Calculated properties

Li$_{2}$GeMoS$_{6}$ (space group R$\bar{3}$, rhombohedral) by r2SCAN => volume 17.8 Å³ per atom
TaNbO$_{5}$ (space group Pm, monoclinic), -1.2% equibiaxial strain in (001) by HSE06 => calculated band gap 3.47 eV
MgCdPI (space group P3m1), +0.5% biaxial strain in the (0001) plane by PET-OMAD-S+D3(BJ) (machine-learned potential) => volume 29.0 Å³ per atom
rock salt HfN (space group Fm$\bar{3}$m, cubic) by r2SCAN (remark: without LO-TO splitting) => highest zone-center phonon 500 cm⁻¹
Mn$_{2}$NiAuBi$_{2}$ (space group R3m, rhombohedral) by PET-OMat-S (machine-learned potential) => bulk modulus 75 GPa
Cr$_{3}$FeO$_{6}$ (space group R3, rhombohedral), -3% equibiaxial strain in (0001) by PBE => strain normal to the (0001) plane 3.172 %
GdBi$_{3}$Fe$_{4}$O$_{12}$ (space group Pm, monoclinic) by PBE+U => formation energy -1.96 eV per atom
MnFeTe$_{2}$ (space group P$\bar{3}$m1, trigonal) by PBEsol => volume 18.7 Å³ per atom
Ta$_{2}$Si$_{3}$C$_{5}$ (space group P3m1, trigonal), +1.5% uniaxial strain parallel to [0001] by PBE => volume 12.1 Å³ per atom
WMoCSi (space group Pmm2, orthorhombic) by PBE => transverse speed of sound in a polycrystal 3.296 km/s, elastic Debye temperature 466.5 K
PbZnSeTe (space group P3m1, trigonal) by PBEsol (remark: doubtful: it includes the strain energy of another functional's geometry) => formation energy -0.31 eV per atom
HfZrO$_{4}$ (space group P2$_{1}$2$_{1}$2, orthorhombic) by PBEsol => calculated smallest direct gap 4.372 eV